Task: estimate the r2SCAN+rVV10 result for Ba2TmInSe5 in #36.
Answer: electric field gradient Vzz at In 10.3 ×10²¹ V/m², asymmetry parameter of the electric field gradient at In 0.85, modulus of the indium nuclear quadrupole coupling e²Qq/h 192 MHz and highest ν_NQR(In) 30.0 MHz